Computed values

Q: What does DFT (PBEsol) give for BaSrHf2O6 (barium strontium hafnium oxide) in Amm2, no. 38?
A: The volume is 14.0 Å³ per atom.

Q: What does DFT-LDA give for Pb4Cd4S7Se in Cm?
A: The volume is 27.3 Å³ per atom.

Task: estimate the PBE+D3(BJ) result for In8Se5S3 in Pm, no. 6.
Answer: hole mass (harmonic mean over directions) 0.175 m_e

Task: estimate the DFT (PBE) result for the V-Sn compound VSn2 in P6_422, no. 181 (+3.6% uniaxial strain along [0001]).
Answer: theoretical band gap 0.00 eV

Q: What does DFT (PBE) give for CuFeCl4 in Cmmm?
A: The volume is 22.3 Å³ per atom.

Task: estimate the PBE+D3(BJ) result for Mg2Cd2HgSe5 in R3m.
Answer: electron effective mass 0.07 electron masses

Task: estimate the PET-MAD-S 1.6 (machine-learned potential) result for YAl2N3 (yttrium aluminum nitride) in P-3m1, no. 164 (on the lattice of YSc2N3).
Answer: elastic constant C11 250.7 GPa, elastic constant C12 89.86 GPa, elastic constant C13 -7.16 GPa, elastic constant C33 361.8 GPa and elastic constant C44 48.77 GPa

Q: What does r2SCAN meta-GGA give for lanthanum copper oxytelluride (LaCuOTe) in P4/nmm, no. 129 (remark: without LO-TO splitting)?
A: The highest zone-center phonon is 411 cm⁻¹.